First-principles data

r²SCAN on r²SCAN+rVV10 geometries gives a surface Mo atom (bonded to 10 Mo, and to Cl of the adsorbate; level with the adsorbate-free surface's top heavy atom; one of 10 alike) beside reacted WCl6 (split into Cl2W (on Mo) and 4 × Cl (on Mo)) on Mo(110) (clean surface) (coverage 0.89 × 10¹⁴ cm⁻²) (remark: other products may be lower) a Bader charge of Mo (ground state) of 0.20 e, a Bader charge of Mo (with the core hole, counting its charge) of -0.24 e and a range of the initial-state Mo 3d5/2 shifts over the like atoms (highest less lowest) of 0.15 eV.